DFT results

MnNi3 [P63/mmc] by GGA-PBEsol => density of states within about 0.4 eV of the Fermi level 1.296 states/eV per atom, spin polarisation near the Fermi level 15.44 %, largest spin moment on one atom 2.907 μB; vs lab value: MnNi3 (phase not stated): ordered moment 3.2 μB (for Mn, ordered alloy, approximate, neutron diffraction and magnetization)
AuSn$_{2}$Sb [R3m, #160] by GGA-PBEsol => density of states within about 0.2 eV of the Fermi level 0.508 states/eV per atom, mean Fermi velocity 8.594 10⁵ m/s, shear modulus (Hill average) 14.33 GPa, Young's modulus (Hill average) 40.09 GPa, elastic constant C11 77.66 GPa, elastic constant C12 52.70 GPa
Ca$_{5}$Sn$_{2}$Sb [I4/mcm, #140], Sn$_{Ca}^{×}$ center (9-fold site), 32-atom cell, from the pure elements by HSE (remark: doubtful: it includes the strain energy of another functional's geometry) => formation energy 1.2 eV
HfGeO$_{4}$ [I4$_{1}$/amd, #141], Ga$_{Ge}$ center, 1 in 8 by DFT-LDA => calculated widest gap near the Fermi level 4.172 eV, calculated gap between filled and empty levels 0.000 eV